Calculated properties

At the DFT (PBEsol) level, a neutral Si-site vacancy in LaCu2GeSi (I4mm, #107) (25-atom supercell) shows a DOS within ~0.4 eV of E_F of 0.353 states/eV per atom.
At the r2SCAN meta-GGA level, Mg4La5Ag (P4/mmm, #123) shows a DOS within ~0.4 eV of E_F of 0.993 states/eV per atom.